Computed values

Hf2Nb3CrN6 (P3m1)
functional: HSE06 hybrid DFT
DOS within ~0.4 eV of E_F: 0.289 states/eV per atom
spin polarization around the Fermi energy: -11.87 %
maximum spin magnetic moment on a single atom: 2.418 Bohr magnetons

CuZnAlSe3 (Cm)
functional: AM05
calculated lowest direct band-gap energy E_dir: 0.662 eV

YSeCl (Pmmn)
functional: MGGAC
effective mass of electrons: 2.18 m0

ordered Ba0.5Ca0.5Al2O4 (Pm), (100) biaxial strain, ε = -1.5%
functional: HSE06 hybrid DFT
threshold energy for strong absorption (10 per micrometer): 7.088 eV
R(589 nm): 7.310 %
real part of the complex refractive index at 589 nm: 1.741
k at 589 nm: 0.000
real part of the complex refractive index at 193 nm: 2.000
k at 193 nm: 0.027